crystal & system & theory & remark & net growth per cycle of aluminum at a deposition temperature of 100 °C [atoms/nm²] & net growth per cycle of titanium at a deposition temperature of 100 °C [atoms/nm²] & net growth per cycle of aluminum at a deposition temperature of 300 °C [atoms/nm²] & net growth per cycle of titanium at a deposition temperature of 300 °C [atoms/nm²] \\
\hline
thermal ALD of TiAl on Al-terminated γ-TiAl(110) from Ti(C6H6)2, then Al(C2H5)3 & doses: 10 Pa for 2 s then 100 Pa for 10 s, with 5 s purges & a mean-field microkinetic model on r²SCAN+rVV10//rev-vdW-DF2 (worse than guessing on published processes) & this model missed its lab check; the model has no sink for the precursor's carbon, so any that stays limits growth; saturation is unsure, as dense layers rebuild the surface; the slab's lower magnetic state isn't used; no growth of TiAl, with solid TiC favoured; that may be false, as this functional puts deposition too far uphill & 0.00 & 0.00 & 0.00 & 0.00 \\